First-principles data

CuGeTe (Pmn2$_1$, #31)
functional: optPBE-vdW
density of electronic states g(E) within roughly 0.2 eV on either side of the Fermi level: 0.506 states/eV per atom

ordered Ga$_{0.2}$Al$_{0.8}$N (Immm, #71)
functional: PET-OMat-S (machine-learned potential)
min. optical phonon freq. at Γ (imag. as negative): 149.3 cm-1
lattice thermal conductivity (κ$_{xx}$ + κ$_{yy}$ + κ$_{zz}$)/3 at 300 K: 21.26 W/mK
average lattice thermal conductivity of the isotopically pure crystal at 300 K: 21.36 W/mK

barium lutetium oxide Ba$_2$Lu$_2$O$_5$ (P4/mmm, #123), (001) biaxial strain, ε = -3%
functional: r2SCAN
calculated band gap: 2.31 eV

Mo4Pt3Rh (Cmm2)
functional: HSE06
density of electronic states g(E) within roughly 0.2 eV on either side of the Fermi level: 0.455 states/eV per atom

magnesium mercury zinc telluride MgHg$_3$ZnTe$_5$ (R3m, #160), at p = 1.5 GPa
functional: PBEsol
remark: without LO-TO splitting
maximum zone-center phonon frequency (no LO-TO splitting): 276 cm-1

strontium aluminum oxide Sr$_3$AlO (Pm-3m, #221)
functional: PET-OMAD-S (machine-learned potential)
remark: without LO-TO splitting
maximum zone-center phonon frequency (no LO-TO splitting): 238 cm-1

InGa2Al2Sb5 (I-4m2)
functional: PET-OMAD-S (machine-learned potential)
remark: without LO-TO splitting
maximum zone-center phonon frequency (no LO-TO splitting): 331 cm-1

Mo$_2$W$_2$S$_7$Se (P3m1, #156), (0001) biaxial strain, ε = -1.5%
functional: PET-OMAD-S+D3(BJ) (machine-learned potential)
min. optical phonon freq. at Γ (imag. as negative): 23.71 cm-1

ordered GaTe$_{0.75}$Se$_{0.25}$ (P3m1, #156), at p = 1.5 GPa
functional: HSE06+D3(BJ)
calculated band gap: 0.66 eV

intermetallic Ru$_2$RhNi (P2/m, #10)
functional: SevenNet-l3i5 (machine-learned potential)
remark: without LO-TO splitting
maximum zone-center phonon frequency (no LO-TO splitting): 223 cm-1

Au$_2$Te$_2$Se (C2/m, #12)
functional: PET-MAD-S 1.6 (machine-learned potential)
formation enthalpy: 0.01 eV/atom

Zr5Hg (P4/mmm)
functional: PBEsol
elastic stiffness coefficient c$_{33}$: 139.3 GPa
elastic stiffness coefficient c$_{44}$: 50.17 GPa
polycrystalline Poisson's ratio ν (Hill average): 0.342
polycrystalline longitudinal sound velocity: 4.236 km s⁻¹
transverse acoustic velocity v$_T$ in polycrystalline form: 2.077 km s⁻¹
elastic-constant Debye temperature T$_D$: 248.8 K